DFT results

α-cristobalite SiO2(101) with 4.9 single silanols per nm², surface O atom (bonded to H and Si, and to Ru of the adsorbate; 0.1 Å above the adsorbate-free surface's top heavy atom) beside the adsorbed product of the step O-Ru(EtCp)* + H2O + H2O → O-Ru(OH)* + EtCpH + H2O (earlier: Ru(EtCp)(dmpd) binds at O-H and loses dmpd as Hdmpd; dmpd = 2,4-dimethylpentadienyl), coverage 0.61 per nm² by r2SCAN+rVV10 (remark: the product may have lower forms) → internuclear distance of the oxygen-hydrogen bond 0.96 Å, internuclear distance of the oxygen-silicon bond 1.65 Å, r(O_surf–Ru_ads) 2.47 Å
surface-hydroxylated anatase TiO₂(001) (4.7 OH_t/nm²), surface O atom (bonded to H and Ti, and to C of the adsorbate; donating an H bond to O; 0.3 Å above the adsorbate-free surface's top heavy atom) beside intact adsorbed butanal, surface coverage 0.78 nm⁻² by r2SCAN+rVV10 (remark: the real surface's full reconstruction is left out; at best metastable, as a reacted form is lower; a bond of the surface opens) → internuclear distance of the oxygen-hydrogen bond 0.98 Å, internuclear distance of the oxygen-titanium bond 2.13 Å, r(O_surf–C_ads) 1.46 Å, donated H-bond length (H···O) 2.17 Å